First-principles data

LiC8 [P6/mmm]
functional: r2SCAN
r2SCAN square-wire resistivity ρ (w = 8 nm, T = 300 K): 12.3 μΩ·cm

TiN2 [P-6m2]
functional: r2SCAN
G-modulus: 56 GPa
Young's modulus: 157 GPa

HfZr2Pd [No. 129]
functional: r2SCAN
bulk modulus: 117 GPa

NdLuF6 [No. 26]
functional: at 0 K, r2SCAN
largest linear electro-optic coefficient at constant strain: 1.23 pm/V
maximum clamped electro-optic figure of merit n³r: 5.2 pm/V
maximum clamped n³r/ε (ε along the applied field): 0.38 pm/V